DFT results

[hybrid DFT (HSE06)] Si vacancy (V_Si) near the interface of a coherent Si₀.₇₅Ge₀.₂₅ film on Si(001), z = 0.7 Å into Si₀.₇₅Ge₀.₂₅, with z = 0 at interface 1, site surrounded by 1 Ge and 3 Si nearest neighbours (remark: one site in one model; this method missed its lab check): isotropic Si-29 hyperfine coupling of the atom with the most spin (charge state -1) = -390.4 MHz
[hybrid DFT (HSE06)] an O vacancy near the interface of SiO2 on 4H-SiC(1-100), 2.6 Å into the amorphous SiO2 from interface 2, at a site bonded to 2 Si (remark: one site in one model; this method missed its lab check): isotropic Si-29 hyperfine coupling of the atom with the most spin (charge state +1) = -209.1 MHz
[hybrid DFT (HSE06)] interstitial H near the Si₄O₅N₂/Si(001) interface, bonded to 1 Si (charge +1) or 1 Si (charge -1), 0.4 Å into Si from interface 2 (remark: one site in one model; this method missed its lab check): isotropic Si-29 hyperfine coupling of the atom with the most spin (charge state 0) = -289.8 MHz
[hybrid DFT (HSE06)] SiO₂ on a Si(001) substrate (model #3), Si dangling bond (backed by three Si, a model of the Pb1 centre) near the interface, 1.1 Å deep in Si, measured from interface 1 (remark: one site in one model; this method missed its lab check): isotropic Si-29 hyperfine coupling of the atom with the most spin (charge state 0) = -316.3 MHz
[hybrid DFT (HSE06)] an O vacancy near the interface of SiO2 on Si3N4, 4.1 Å into the amorphous SiO2 from interface 2, at a site bonded to 2 Si (remark: one site in one model; this method missed its lab check): isotropic Si-29 hyperfine coupling of the atom with the most spin (charge state +1) = -1155.3 MHz
[hybrid DFT (HSE06)] HfO2/SiO2 on Si(110), Si dangling bond (backed by three Si, a centre of the Pb family) near the interface, 0.8 Å into the Si from interface 1, the upper (110) face of Si against SiO2 (remark: one site in one model; this method missed its lab check): isotropic Si-29 hyperfine coupling of the atom with the most spin (charge state 0) = -252.7 MHz
[hybrid DFT (HSE06)] SiO₂/Si₀.₇₅Ge₀.₂₅(001) interface with the Si₀.₇₅Ge₀.₂₅ strained to Si, Si dangling bond (backed by two Si and one Ge, a model of the Pb1 centre) near the interface, 1.0 Å from interface 1 on the Si₀.₇₅Ge₀.₂₅ side (remark: one site in one model; this method missed its lab check): isotropic Si-29 hyperfine coupling of the atom with the most spin (charge state 0) = -332.4 MHz
[hybrid DFT (HSE06)] near-interfacial V_O in an amorphous SiO₂/InGaZnO₄ bilayer, both layers amorphous, 1.6 Å from interface 1 in a-SiO₂, coordinated by 2 Si and 1 Zn (remark: one site in one model; this method missed its lab check): isotropic Si-29 hyperfine coupling of the atom with the most spin (charge state +1) = -305.3 MHz